Calculated properties

formula  symmetry  system  functional  remark  result
La$_{3}$Ru$_{8}$B$_{6}$  Fmmm, no. 69  r2SCAN structure, axes a < b < c  GGA-PBEsol  -  specific Sharvin conductance, (111) plane 0.563 ×10¹⁵ S/m²
HfZrO4  Pc  interstitial H, polar orthorhombic phase, Hf and Zr in alternate (001) planes, charge 0, spin 1/2, about C1 symmetry, nucleus: O with 2 Zr at 2.12 to 2.29 Å and 2 Hf at 2.13 to 2.20 Å, 2.29 Å from the atom with the most spin  HSE06 hybrid DFT  this charge is never the stable one  isotropic part of the ¹⁷O hyperfine tensor -4.74 MHz; ¹⁷O anisotropic HFCC A$_{aniso}$ (A∥ = A$_{iso}$ + 2A_aniso) -3.06 MHz; ¹⁷O nuclear quadrupole coupling e²Qq/h -1.25 MHz; η$_{EFG}$ 0.62; Voronoi atomic spin population ρ 0.030 electrons; p contribution to the site's PAW-sphere spin magnetisation 0.007 electrons
HF adsorbed on bare Ti(0001)  -  coverage 0.84 per nm², reacted: split into F (on Ti) and H (on Ti), 1 F-H bond opened  r²SCAN+rVV10  the slab's magnetism is unchecked; the slab's magnetism is probably much exaggerated; some Bader basins are ill defined  Bader net charge of the original adsorbate -1.51 e
diffusion of the Mo self-interstitial along the coincidence interface of tetragonal MoSi2(110) with β-Si3N4(0001)  -  matched at 3:1 surface cells, rotated by 29.9°, Si3N4 strained by 3.1% and 2.8%  GGA-PBEsol  the same calculation in r2SCAN missed its lab check; an idealized interface; metastable, as the host can rebuild around the defect  segregation energy referenced to the identical defect in bulk MoSi$_{2}$ (negative values favor segregation) -7.18 eV
an isolated pair of neutral Te and Ta atoms  -  lowest electronic state found  scalar-relativistic r²SCAN  -  E$_{HOMO}$ at R = 1.5 Å -4.44 eV; E$_{HOMO}$ at R = 1.6 Å -4.43 eV; E$_{HOMO}$ at R = 1.8 Å -4.13 eV; E$_{HOMO}$ at R = 2 Å -4.16 eV; E$_{HOMO}$ at R = 2.2 Å -4.36 eV
Ga(NMe2)3 adsorbed on bare β-Ga2O3(010)  -  coverage 0.73 per nm², intact  r²SCAN+rVV10  the surface is metastable, as it has a lower form; at best metastable, as a reacted form is lower in r2SCAN+rVV10  deformation energy of the substrate 1.11 eV; deformation energy of the adsorbate 1.95 eV; interaction energy of adsorbate and substrate frozen in their adsorbed geometries -8.13 eV; nonlocal dispersion contribution to the adsorption energy -0.82 eV
amorphous Al$_{2}$O$_{3}$ surface with an OH density of 7.2 nm⁻²  -  reaction O-H* + MoOCl4 → O-MoOCl3* + HCl at a full inhibitor layer of aniline (bound by aniline + OH* → C6H6N* + H2O; 4.5 per nm²), 1.11 nm² cell  r²SCAN+rVV10  not checked against measurements; from a constrained structure, not a true saddle; one patch of a glass that a learned potential made; the adsorbed precursor is ionized, so this holds only at about one per cell; the slab has a lower form  barrier height measured from the adsorbed state 3.22 eV
aluminum nitride  P6$_{3}$mc, no. 186  Ca on Al's site at the I2 stacking fault on (0001), charge -1  r2SCAN meta-GGA  not checked against measurements  dopant segregation energy at the site closest to the fault plane, taken from the side of the polar fault with the lower dopant energy, negative values meaning segregation is favored 0.340 eV; dopant segregation energy at the most favorable site near the fault, taken from the side of the polar fault with the lower dopant energy, negative values meaning segregation is favored 0.208 eV
Si(001)–SiO$_{2}$ interface model 3  -  Si atom (bonded to 1 O at 1.64 Å and 3 Si at 2.30 to 2.37 Å; bonded to the added O; 0.8 Å into the Si from the interface) at a Si dangling bond (backed by three Si, a centre of the Pb family) with added OH (charge 0; 0.3 Å into the Si from the interface) in a stack  HSE06 ΔSCF  atoms' shifts narrowly missed their lab check; one small model of the interface; includes a wider rearrangement of the stack; atoms move off their sites; the frozen core made Si's shifts 12% too large in test molecules  ΔE$_{B}$(Si 2p) relative to the same atom in the defect-free system 0.55 eV
adsorbed BCl + adsorbed H → adsorbed HCl + adsorbed B over Rh(111)  -  -  harmonic transition-state theory on r²SCAN+rVV10//rev-vdW-DF2  the same calculation in rev-vdW-DF2 missed its lab check on barriers; the slab's lower magnetic state isn't used  lg(k$_{f}$/s⁻¹) at 200 °C, site-normalised, unit coverages -9.9; lg(k$_{f}$/s⁻¹) at 300 °C, site-normalised, unit coverages -5.8; lg(k$_{f}$/s⁻¹) at 400 °C, site-normalised, unit coverages -3.0; base-10 logarithm of the per-site reverse rate constant in s⁻¹ at 300 °C and unit coverages 8.4
SiI$_{3}$N(CH$_{3}$)$_{2}$* dissociation to N(CH$_{3}$)$_{2}$* and SiI$_{3}$* on the Si termination of ZrSi$_{2}$(021) (c < a < b setting)  -  -  optB88-vdW//rev-vdW-DF2  the same calculation in rev-vdW-DF2 missed its lab check; the path may rise further; only an estimate, as no saddle converged  barrier height from the adsorbed reactant to the transition state 0.01 eV; transition-state energy relative to the gas-phase reactant -1.13 eV
the gas-phase protolysis NbCl5 + N2H4 → Nb(NH2NH)Cl4 + HCl  -  -  transition-state theory with Eckart tunneling on ωB97M-V//ωB97X-D3(BJ)  this method missed its lab check on rates; overstated, as the saddle lies below the reactants  log10 of the reaction efficiency k/k$_{coll}$ at 100 °C in the high-pressure limit -3.8; log10 of the reaction efficiency k/k$_{coll}$ at 200 °C in the high-pressure limit -4.3; log10 of the reaction efficiency k/k$_{coll}$ at 300 °C in the high-pressure limit -4.6; log10 of the reaction efficiency k/k$_{coll}$ at 400 °C in the high-pressure limit -4.8
amorphous InGaO_x (In/Ga = 3/1)  -  O atom (bonded to 4 In; 2.88 Å from the defect) at an O vacancy (charge 0; the missing O was bonded to 3 In; nearest metals In at 1.8 Å, In at 2.2 Å, In at 2.3 Å, In at 2.8 Å and Ga at 3.8 Å)  r2SCAN meta-GGA  such values missed their lab check; a learned potential made the glass  ¹⁷O quadrupole coupling constant (C_Q) 3.66 MHz; quadrupolar asymmetry 0.59
the Σ29 (423)[11-2] symmetric tilt grain boundary in CsCl-type RuAl  -  -  RPBE  not checked against measurements  separation work 3.45 J/m²
the gas-phase dissociative electron attachment e⁻ + GeMe3(iPr) → GeMe3⁻ + iPr  -  -  ωB97M-V//ωB97X-D3(BJ)  not checked against measurements  E$_{th}$ (thermochemical, 0 K) 1.92 eV
Pt_Si in MoSi$_{2}$(112) (tetragonal phase, Si termination, depth 2.5 Å)  -  -  r²SCAN+rVV10 on rescaled rev-vdW-DF2 geometries  the same calculation in rev-vdW-DF2 missed its lab check on pure metals  formation energy of substitutional Pt on the Si site (referenced to the elemental solids) 1.77 eV; segregation energy relative to the equivalent site 4.4 Å below the surface (negative if this site is favored) -0.60 eV